DFT results

At the r2SCAN+rVV10 level, the band of the bend of OH bonded to Si (mixed with the Si-O stretch of OH bonded to Si; the lower in wavenumber of 2 such; 2 modes per cell) at the reacting site before the step O-H* + O-HfCl3* → (O)2HfCl2* + HCl (earlier: HfCl4 binds at O-H and loses Cl as HCl) on amorphous SiO2 with 4.1 OH per nm² (1.5 nm² cell) (remark: one small patch, and a learned potential made the glass) shows a share of the assigned vibration in the band of 63 %. According to r2SCAN+rVV10, the band of the wag of H bonded to two Si (mixed with the rock of SiH2 bonded to Ge and Si; wag of SiH2 bonded to Si; one mode per cell) at the reacting site after the step Si2H6(g) → Si2H5* + H* (at the two atoms of one dimer (bare Si and bare Ge)) on clean 2×1-reconstructed Si(001) surface (supercell cross-section 2.4 nm²) (remark: the product may have lower forms) has a share of the assigned vibration in the band of 27 %.